Computed values

crystal  symmetry  case  method  density of electronic states g(E) within roughly 0.2 eV on either side of the Fermi level [states/eV per atom]  energy relative to the unstrained structure [meV atom⁻¹]  average in-plane normal stress (+ tensile, − compressive) [GPa]
CdSn2Se2Te  P3m1  -1.5% biaxial strain in the (0001) plane  PBEsol  0.074  2.543  -1.037